Computed values

| crystal | symmetry | case | method | remark | result |
|---|---|---|---|---|---|
| zinc-blende GaAs | F-43m | N on As's site next to a vacancy of As, charge -1, C1 symmetry, local vibrational mode: the highest of 3 | r2SCAN | - | wave number within the harmonic approximation 471 cm^-1; harmonic frequency calculated in the 64-atom host supercell with one k-point 471 cm^-1; harmonic wavenumber after ¹⁴N → ¹⁵N isotopic substitution at the defect N atom 456 cm^-1 |
| 3R-MoS2 | R3m | Re on Mo's site | HSE06 | - | d$_{min}$(Re–S), q = 0 2.35 Å; displacement of Re from the lattice site in charge state 0 0.09 Å |
| Pca2₁ Hf$_{0.5}$Zr$_{0.5}$O$_{2}$ with 12.5% Sc on cation sites, compensated by vacancies on 3.12% of O sites | - | fully relaxed Hf$_{14}$Zr$_{14}$Sc$_{4}$O$_{62}$ supercell, one special quasi-random structure | LDA | not checked against measurements; the polar phase is strongly distorted | B$_{H}$ 224 GPa; arithmetic mean of the Voigt and Reuss shear moduli 90 GPa |
| Pca2₁ Hf$_{0.5}$Zr$_{0.5}$O$_{2}$ with 3.12% Ca on cation sites, compensated by vacancies on 1.56% of O sites | - | (111)-oriented film at -3% biaxial strain, single Zr$_{16}$Hf$_{15}$CaO$_{63}$ special quasirandom structure | PBEsol | not checked against measurements | cell parameter a 5.176 Å; unit-cell dimension along the b axis 4.996 Å; c lattice parameter 5.036 Å |